## ordered InTe0.25Se0.625S0.125, sheet, -1.5% in-plane uniaxial strain perpendicular to the shortest lattice vector
PBE+D3(BJ) results
ionization energy: 5.81 eV

## ordered Hf0.5Zr0.5SnSe4, sheet, at the lattice parameters of HfZrSn2S8
PBEsol results
ionization energy: 5.40 eV

## ordered W0.5Mo0.5Se2, sheet, at the lattice parameters of WMoS4
SCAN results
ionization energy: 5.22 eV

## PbSe, sheet
MS2 results
ionization energy: 4.42 eV